First-principles data

Ag2I4BrCl [Pm] by PET-OMAD-S+D3(BJ) (machine-learned potential) → bulk modulus 19 GPa
Rh2CuNiAl2 [Cmmm] by PET-OMat-S (machine-learned potential) → bulk modulus 111 GPa
AlInS2 [R3m] by DFT (PBEsol) → bulk modulus 63 GPa
Heusler TiRu2Al [Fm-3m] by r2SCAN meta-GGA → bulk modulus 226 GPa
K2GaH5 [P4/mmm] by DFT (PBEsol) → bulk modulus 22 GPa
Cd4Sn2SeTe5 [P3m1] by MACE-MPA-0 (machine-learned potential) → bulk modulus 44 GPa
Sc3Au2Zn [P4/mmm] by DFT (PBEsol) → bulk modulus 104 GPa
lithium tetraselenophosphate [I-42m] by vdW-DF3-opt1 → bulk modulus 30 GPa
Ca2AlNbO6 [Fm-3m] by HSE06 hybrid DFT → bulk modulus 193 GPa
NbMoSi2C4 [P3m1] by MACE-MPA-0 (machine-learned potential) → bulk modulus 169 GPa
Pd7Pb [Fm-3m], on the lattice of Ag7Pb by PET-OMat-S (machine-learned potential) → bulk modulus 53 GPa
TeOCl4 [I4/m] by r2SCAN+rVV10 → bulk modulus 25 GPa
YRu [R-3m] by r2SCAN meta-GGA → bulk modulus 101 GPa
Zn8SeTe7 [Pmm2] by PET-OMat-S (machine-learned potential) → bulk modulus 44 GPa
Co2Ti3O8 [C2/m] by SevenNet-l3i5 (machine-learned potential) → bulk modulus 132 GPa
CaCuBi [P4/nmm] by DFT (PBEsol) → bulk modulus 50 GPa
Be6CdHgTe8 [F-43m] by DFT (PBEsol) → bulk modulus 55 GPa
CaAgAs [P-6m2] by DFT (PBEsol) → bulk modulus 60 GPa
GdY3Ga4O12 [Pm] by SevenNet-0 (machine-learned potential) → bulk modulus 170 GPa
ZrNbMo2Si2 [Pmn21] by DFT (PBEsol) → bulk modulus 209 GPa
Fe9Al2Ge [P-3m1] by DFT (PBEsol) → bulk modulus 193 GPa
Ni7Ge [Pmm2] by MACE-MPA-0 (machine-learned potential) → bulk modulus 187 GPa
Ga5Sb3Se3 [Pmm2] by PET-MAD-S 1.6 (machine-learned potential) → bulk modulus 35 GPa
V6Cr5Al [Immm] by DFT (PBEsol) → bulk modulus 222 GPa